DFT results

Compound	Symmetry	Method	Density of states within about 0.4 eV of the Fermi level [states/eV per atom]	Energy of mixing from TiTa5 and ZrTa5 in the Cmmm structure [meV/atom]
Ta₁₀TiZr	C2/m	HSE06	1.109	5.244